Calculated properties

Mo3Al (Pm-3n), interstitial He, another low site, He next to 3 Mo and 1 Al, 1.68 Å from the nearest ideal Al site / r2SCAN (remark: not checked against measurements) / relative energy (above r2SCAN's most stable site, which has He next to 3 Mo and 2 Al; without zero-point energy) 0.17 eV
Ni2Al3 (P-3m1), interstitial Br, another low site, Br next to 6 Al and 1 Ni, host Ni displaced off the lattice sites, 0.78 Å from the nearest ideal Ni site / PBEsol on rescaled r2SCAN geometries (remark: not checked against measurements; the lowest interstitial has a host atom off its site, which may take a high barrier to reach) / relative energy (above r2SCAN's most stable site, which has Br next to 7 Al, host Ni displaced off the lattice sites; without zero-point energy) 0.03 eV
Ta2N (ditantalum nitride) (P-31m), interstitial B (B_i), another low-energy site, B coordinated by 6 Ta and 1 N, host N displaced off its lattice sites, 2.09 Å from the nearest ideal Ta site / r2SCAN+rVV10 on rescaled r2SCAN geometries (remark: not checked against measurements; the lowest interstitial has a host atom off its site, which may take a high barrier to reach) / relative energy (above r2SCAN's most stable site, which has B next to 6 Ta, host N displaced off the lattice sites; without zero-point energy) 0.07 eV
Ti2N (dititanium nitride) (P42/mnm), interstitial Ar (Ar_i), additional low-energy Ar_i geometry, neighbours Ti ×8 and N ×4, nearest pristine-lattice Ti site at 1.93 Å / PBEsol on rescaled r2SCAN geometries (remark: not checked against measurements) / relative energy (above r2SCAN's most stable site, which has Ar next to 6 Ti and 6 N; without zero-point energy) -0.01 eV
NbC (niobium monocarbide) (Fm-3m), interstitial N (N_i), alternative low-energy site, N kicks out a host C atom and occupies its site, coordinated by 6 Nb and 1 C, 0.21 Å from the nearest ideal C position, with host C displaced off-lattice / PBEsol on rescaled r2SCAN geometries (remark: not checked against measurements) / relative energy (above r2SCAN's most stable site, which has N next to 1 C; without zero-point energy) -0.15 eV
PtAl2 (platinum dialuminide) (Fm-3m), interstitial C (C_i), another low-energy site, C takes the site of one Pt and kicks it out, C with 6 Al neighbors and 0.60 Å from the nearest ideal Pt site, host Pt off-lattice / PBEsol on rescaled r2SCAN geometries (remark: not checked against measurements; the lowest interstitial has a host atom off its site, which may take a high barrier to reach) / relative energy (above r2SCAN's most stable site, which has C next to 5 Al, host Pt displaced off the lattice sites; without zero-point energy) -0.03 eV
Ti3SiC2 (P63/mmc), interstitial H, another low site, H next to 3 Ti and 3 Si and 1 C, 2.03 Å from the nearest ideal Si site / RPBE on rescaled r2SCAN geometries (remark: not checked against measurements) / relative energy (above r2SCAN's most stable site, which has H next to 2 Ti and 3 Si; without zero-point energy) 0.07 eV
TaSi2 (tantalum disilicide) (P6222), interstitial S (S_i), alternative low-energy site, S coordinated by 4 Si and 3 Ta, 0.83 Å from the nearest ideal Si position, with host Si displaced off-lattice / r2SCAN+rVV10 on rescaled r2SCAN geometries (remark: not checked against measurements) / relative energy (above r2SCAN's most stable site, which has S next to 3 Si and 4 Ta, host Si displaced off the lattice sites; without zero-point energy) 0.14 eV
W2C (P-31m), interstitial N, another low site, N takes a site of C and pushes that atom out, N next to 6 W and 1 C, host C displaced off the lattice sites, 0.23 Å from the nearest ideal C site / r2SCAN (remark: not checked against measurements; the lowest interstitial has a host atom off its site, which may take a high barrier to reach) / relative energy (above r2SCAN's most stable site, which has N next to 6 W, host C displaced off the lattice sites; without zero-point energy) 0.09 eV